A (001)-oriented surface of intermetallic Cu2Al (Cmcm, No. 63) (film 6.4 angstroms in thickness) was studied in WC, where its density of states within about 0.2 eV of the Fermi level equals 0.386 states/eV per atom.
Within PBEsol, a (110)-oriented surface of intermetallic AuSn (P4/mmm, No. 123) (film 4.9 angstroms in thickness) (remark: doubtful) is found to have a density of states within about 0.2 eV of the Fermi level of 0.523 states/eV per atom.
A (010)-oriented surface of AtBa2N2 (C2/c, No. 15) (film 4.4 angstroms in thickness) was studied in r2SCAN (remark: doubtful), where its density of states within about 0.2 eV of the Fermi level equals 0.363 states/eV per atom.
Within r2SCAN+rVV10, a (010)-oriented surface of intermetallic V2CuGa (P2_1/m, No. 11) (film 6.2 angstroms in thickness) is found to have a density of states within about 0.2 eV of the Fermi level of 0.753 states/eV per atom.
intermetallic Rh2In2Sn (P4/mbm, No. 127) was studied in LDA, where its density of states within about 0.2 eV of the Fermi level equals 0.460 states/eV per atom.
Within MS-B86bl, a (110)-oriented surface of intermetallic MgScRhPt (F-43m, No. 216) (film 8.9 angstroms in thickness) (remark: doubtful) is found to have a density of states within about 0.2 eV of the Fermi level of 0.372 states/eV per atom.
A (001)-oriented surface of B20 manganese silicide (P2_13, No. 198) (film 4.5 angstroms in thickness) was studied in r2SCAN, where its density of states within about 0.2 eV of the Fermi level equals 0.440 states/eV per atom, its spin polarisation near the Fermi level equals -16.74 % and its largest spin moment on one atom equals 3.204 μB.
Within LDA, a (110)-oriented surface of intermetallic V2Mo (I4/mmm, No. 139) (film 12.8 angstroms in thickness) is found to have a density of states within about 0.2 eV of the Fermi level of 1.183 states/eV per atom.
The (11-20) surface of Au2Sb (P63/mmc) (4.2 Å film) was studied in MS-PBEl (remark: doubtful), where its density of states within about 0.2 eV of the Fermi level equals 0.566 states/eV per atom.
Within HSE06, a (10-10)-oriented surface of intermetallic NbAu2 (P6/mmm, No. 191) (film 12.0 angstroms in thickness) is found to have a density of states within about 0.2 eV of the Fermi level of 0.609 states/eV per atom.
A (100)-oriented surface of intermetallic Ta4In (C2/m, No. 12) (film 20.3 angstroms in thickness) was studied in MVS, where its density of states within about 0.2 eV of the Fermi level equals 0.952 states/eV per atom.
intermetallic MgPtPdAl (F-43m, No. 216) was studied in optB88-vdW, where its density of states within about 0.2 eV of the Fermi level equals 0.363 states/eV per atom and its mean Fermi velocity equals 9.076 10⁵ m/s.
A (100)-oriented surface of zirconium cobalt silicide (ZrCoSi) (Pnma, No. 62) (film 9.6 angstroms in thickness) was studied in HSE06, where its density of states within about 0.2 eV of the Fermi level equals 0.371 states/eV per atom.
Within HSE03, a (10-10)-oriented surface of intermetallic MgRh3In2 (P-3m1, No. 164) (film 15.5 angstroms in thickness) is found to have a density of states within about 0.2 eV of the Fermi level of 0.318 states/eV per atom.
Within HSE03, a (11-20)-oriented surface of scandium zirconium tin carbide (ScZrSnC) (P-6m2, No. 187) (film 5.0 angstroms in thickness) is found to have a density of states within about 0.2 eV of the Fermi level of 0.561 states/eV per atom.
A (10-10)-oriented surface of intermetallic IrCu3 (P6_3/mmc, No. 194) (film 13.4 angstroms in thickness) was studied in PBEsol, where its density of states within about 0.2 eV of the Fermi level equals 1.023 states/eV per atom.
The (11-20) surface of MgSc2Au4In (R-3m) (9.4 Å film) was studied in PBEsol, where its density of states within about 0.2 eV of the Fermi level equals 0.626 states/eV per atom.
Within PBEsol, Hf2Co4Ga3 (C2/m) is found to have a density of states within about 0.2 eV of the Fermi level of 0.499 states/eV per atom, a spin polarisation near the Fermi level of 43.32 %, a shear modulus (Hill average) of 69.75 GPa, a Young's modulus (Hill average) of 183.5 GPa, a largest spin moment on one atom of 0.478 μB and a Poisson's ratio (Hill average) of 0.316.
A (10-10)-oriented surface of intermetallic Ta3V3Rh2 (R32, No. 155) (film 10.0 angstroms in thickness) was studied in HSE06, where its density of states within about 0.2 eV of the Fermi level equals 0.679 states/eV per atom.
Within vdW-DF-cx, the (101) surface of CuInSn (P42/mmc) (10.9 Å film) is found to have a density of states within about 0.2 eV of the Fermi level of 0.369 states/eV per atom.
Within LDA, the (100) surface of YScAs (P4/nmm) (6.1 Å film) is found to have a density of states within about 0.2 eV of the Fermi level of 1.388 states/eV per atom.
A (100)-cut slab of intermetallic YNi2Zn4 (roughly 10 angstroms thick, using the ordered phase's crystallographic axes, outermost zinc atoms replaced by magnesium) was studied in HISS, where its density of states within about 0.2 eV of the Fermi level equals 0.469 states/eV per atom.
A (001)-oriented surface of scandium zirconium nitride (Sc2ZrN3) (Immm, No. 71) (film 19.1 angstroms in thickness) was studied in r2SCAN+D3(BJ), where its density of states within about 0.2 eV of the Fermi level equals 0.237 states/eV per atom.
Within SOGGA, a (10-10)-oriented surface of AlNSiTi (P6_3mc, No. 186) (film 9.8 angstroms in thickness) (remark: doubtful: the cells may differ in a second way, such as a distortion that only some of them made, so their differences needn't come from the stated change) is found to have a density of states within about 0.2 eV of the Fermi level of 0.554 states/eV per atom.